Calculated properties

1. mu-Fe7Nb6, (0001)-plane biaxial strain: -1%: SevenNet-l3i5 (machine-learned potential) cell volume per atom 14.1 A^3/atom